Simulation summary

Si2W [I4/mmm], interstitial Mg diffusion by RPBE on r²SCAN geometries (remark: not checked against measurements; may not be converged with the cell's size) => E_sol of Mg at the highest saddle point (μ_Mg = E_bulk) 8.89 eV
MoSi2 [I4/mmm], interstitial Cu diffusion by RPBE on r²SCAN geometries (remark: not checked against measurements; may not be converged with the cell's size) => E_sol of Cu at the highest saddle point (μ_Cu = E_bulk) 6.21 eV
Ta [Im-3m], Ru migration by the interstitial mechanism by PBEsol on r²SCAN geometries (remark: not checked against measurements; a lower path may be missing) => E_sol of Ru at the highest saddle point (μ_Ru = E_bulk) 3.68 eV